Computed values

* bare anatase TiO2(101), ordered monolayer of the carboxylic acid C13H10O2 (R-COOH → RCOO* + H*, R = biphenyl-4-yl, H* on a surface anion), 2.58 molecules per nm², 1 per cell: r2SCAN+rVV10 on rev-vdW-DF2 geometries (remark: not checked against measurements) grafting energy per molecule from the vapour onto the ungrafted surface (favourable when negative) -2.03 eV
* the first transition state in the aqueous oxidation of the Ge-Ge bond of GeH2F-GeH3 (a cluster model of germanium) by HO2⁻, 3 further explicit waters, etchant at 1 mol/L, multistep oxidation; at this point: Ge-O forms and 2 H transfers: B3LYP-D4/C-PCM Ge–Ge(leaving group) distance 2.434 Å, imaginary frequency magnitude 758 1/cm, internuclear distance of the nascent Ge–O bond 2.501 Å, forming bond–leaving group bond angle 86 °
* zinc-blende SiGe, silicon interstitial, ordered-alloy cell, N↑ − N↓ equivalent to 1 μB with defect charge +1 and 0 μB with defect charge 0: DD-r2SCAN (remark: one charge is never the lowest (negative U); such values missed their lab check) vertical emission energy for recombination of a conduction band electron with the defect in charge state +1 0.57 eV, E_opt (vertical), hole photoionization to the valence band from charge +1 0.53 eV
* gas-phase ligand exchange between WCl₆ and Si₂H₆ to form WHCl₅ and SiH₃SiH₂Cl: ωB97M-V//ωB97X-D3(BJ) Eckart tunneling correction factor for the highest transition state at 100 °C 1, Eckart tunneling correction factor for the highest transition state at 200 °C 1, Eckart tunneling correction factor for the highest transition state at 300 °C 1, Eckart tunneling correction factor for the highest transition state at 400 °C 1
* gas-phase reaction MoH2Cp2 + Si(OH)4 → MoH2(OSi(OH)3)Cp + CpH, second reactant: a molecular model of a silanol, in a model with no Si-H; surface modeled: silica: ωB97X-D3(BJ) d(Mo–O) of the new bond in the first product 1.85 Å, Mo-O Mayer BO (bond formed, product 1) 0.88, Hirshfeld charge of Mo in the first product 0.51 e, d(H–C) of the new bond in the second product 1.11 Å, Mayer bond index for the H-C bond formed in the second product 0.92
* stepped Ru(101̄5) with one top-plane Ru atom replaced by I, I shifts off the site during geometry optimization: BEEF-vdW on rescaled rev-vdW-DF2 geometries (remark: the same calculation in rev-vdW-DF2 missed its lab check on pure metals) substitution energy of I for Ru (I referenced to gas-phase HI minus ½ H₂, Ru to solid Ru) -1.85 eV, segregation energy relative to the equivalent site 3.9 Å below the surface (negative if this site is favored) -5.45 eV
* β-Ga2O3 (C2/m), vacancy of O, in its lowest form at each charge: HSE06 (remark: its two charges lie on unlike sites or axes; not checked against measurements) ε(+2/0) − E_VBM at ΔV/V = -1.5% (hydrostatic) 2.704 eV, ε(+2/0) − E_VBM at ΔV/V = +1.5% (hydrostatic) 2.837 eV, defect level E(+2/0) − Ev, (001) biaxial strain of -2% 2.667 eV, defect level E(+2/0) − Ev, (001) biaxial strain of +2% 2.809 eV, defect level E(+2/0) − Ev, uniaxially stressed along [100] to -1% strain 2.798 eV, defect level E(+2/0) − Ev, uniaxially stressed along [100] to +1% strain 2.742 eV
* rutile TiO₂–SnO₂ with (001) superlattice ordering, 7 and 1 cation planes in turn, stress-free, space group Pmna, the ideal rutile cell's axes a ≤ b, single domain at 0 K and fixed strain: LDA (remark: the same calculation in r2SCAN+rVV10 missed its lab check; undoped rutile TiO2 comes out much too soft) k value normal to the layers between fields of ±1 MV/cm 170, change in cross-plane polarization from 0 to 1 MV/cm 14.92 μC/cm², energy storage density at 1 MV/cm perpendicular to the layers 6.90 J/cm³
* germanium (Ge) (Fd3̄m, No. 227), As_Ge at the 30° Shockley partial, Burgers vector 1/6⟨112⟩, line along ⟨110⟩, glide plane (111), core structure: glide set, with its core atoms paired along the line, one defect per 16.1 Å of line: HSE06 on r2SCAN geometries (remark: the same calculation in r2SCAN missed its lab check in Si; an electronic state is unsure) dislocation binding energy of the defect with charge +1, positive if attractive 0.18 eV
* the reaction BI* + H* → HI* + B* on Mo(110): r2SCAN+rVV10//rev-vdW-DF2 (remark: not checked against measurements) energy of reaction with all species adsorbed separately 1.56 eV
* distorted cubic TaN(100), bare, with adsorbed HF, coverage 0.65 per nm², reacted: split into F (on Ta) and H (on Ta), 1 F-H bond opened: RPBE (remark: the thin slab distorts; the surface is metastable, as it has a lower form) length of the shortest adsorbate-to-surface F-Ta bond 1.93 Å
* clean C54-TiSi₂(001) slab, surface Ti atom (bonded to 7 Si, and to Cl and Al of the adsorbate; 0.1 Å above the adsorbate-free surface's top heavy atom) beside reacted AlCl3 (inserted into a surface bond), 0.64 nm⁻² coverage: PBEsol ΔSCF on r2SCAN+rVV10 geometries (remark: its lab check passed, but had no case like this; the thin slab distorts; the surface is metastable, as it has a lower form; its calibration, in a metal, may not carry over; other products may be lower) binding energy Eb of the titanium 2p3/2 level with respect to the Fermi energy after calibration to one experimental line 453.93 eV